gaseous RuCp⁺ (singlet, cation of: (cyclopentadienyl)ruthenium) was studied in ωB97X-D3(BJ), where its Ru–C interatomic distance (central atom to ligand) equals 2.093 angstrom.
Within ωB97M-V//ωB97X-D3(BJ), the gas-phase dissociation Ga(CH2tBu)Cl2⁻ → Ga(CH2tBu)Cl⁻ + Cl (remark: not checked against measurements) is found to have a D(0 K) of 3.60 eV.